Computed values

Ba2SrAl2SnS9 [P-3m1] by HSE06 -> calculated band gap 0.00 eV
GaBP2 [P3m1], -1.6% biaxial strain in the (11-20) plane by SCAN (remark: doubtful: the gap is so narrow that the bands may be crossed or inverted) -> calculated band gap 0.07 eV
WNi3 [P21/m], on the lattice of TaNi3 by PBEsol -> calculated band gap 0.00 eV
MnCo5Ga2 [I4/mmm], -1% biaxial strain in the (110) plane by PBEsol -> calculated band gap 0.00 eV